Simulation summary

| Compound | Symmetry | Functional | Result |
|---|---|---|---|
| Sr2ZnAsP | Cmc21 | r2SCAN+rVV10 | rms displacement at 298 K (Sr, a) 0.099 Å; rms displacement at 298 K (Sr, b) 0.106 Å; rms displacement at 298 K (Sr, c) 0.111 Å; rms displacement at 298 K (Zn, a) 0.092 Å; rms displacement at 298 K (Zn, b) 0.152 Å; rms displacement at 298 K (Zn, c) 0.142 Å |
| δ1-LiZnPO4 | - | r²SCAN | rms displacement at 298 K (P, a) 0.077 Å; rms displacement at 298 K (P, b) 0.077 Å; rms displacement at 298 K (P, c) 0.078 Å; rms displacement at 298 K (O, a) 0.102 Å; rms displacement at 298 K (O, b) 0.100 Å; rms displacement at 298 K (O, c) 0.095 Å |
| Cu6GeNbS8 | P63mc | r²SCAN | rms displacement at 298 K (S, c) 0.094 Å; rms displacement at 298 K (S, perpendicular to c) 0.098 Å |
| CuGaS2 | Pmn21 | r²SCAN | rms displacement at 298 K (Cu, a) 0.119 Å; rms displacement at 298 K (Cu, b) 0.130 Å; rms displacement at 298 K (Cu, c) 0.127 Å; rms displacement at 298 K (Ga, a) 0.098 Å; rms displacement at 298 K (Ga, b) 0.093 Å; rms displacement at 298 K (Ga, c) 0.095 Å |
| CuScZrS4 | Imma | r²SCAN | rms displacement at 298 K (Cu, a) 0.103 Å; rms displacement at 298 K (Cu, b) 0.109 Å; rms displacement at 298 K (Cu, c) 0.106 Å; rms displacement at 298 K (Sc, a) 0.092 Å; rms displacement at 298 K (Sc, b) 0.084 Å; rms displacement at 298 K (Sc, c) 0.089 Å |
| Li2CaSiO4 | I-42m | r²SCAN | rms displacement at 298 K (Li, c) 0.111 Å; rms displacement at 298 K (Li, perpendicular to c) 0.093 Å; rms displacement at 298 K (Ca, c) 0.096 Å; rms displacement at 298 K (Ca, perpendicular to c) 0.077 Å; rms displacement at 298 K (Si, c) 0.069 Å; rms displacement at 298 K (Si, perpendicular to c) 0.060 Å |
| ZnBe2S3 | Fdd2 | r²SCAN | rms displacement at 298 K (Zn, a) 0.088 Å; rms displacement at 298 K (Zn, b) 0.089 Å; rms displacement at 298 K (Zn, c) 0.091 Å; rms displacement at 298 K (Be, a) 0.090 Å; rms displacement at 298 K (Be, b) 0.088 Å; rms displacement at 298 K (Be, c) 0.088 Å |
| Cr2Se3S | P3m1 | r2SCAN+rVV10 | rms displacement at 298 K (Cr, c) 0.093 Å; rms displacement at 298 K (Cr, perpendicular to c) 0.082 Å; rms displacement at 298 K (Se, c) 0.092 Å; rms displacement at 298 K (Se, perpendicular to c) 0.090 Å; rms displacement at 298 K (S, c) 0.093 Å; rms displacement at 298 K (S, perpendicular to c) 0.092 Å |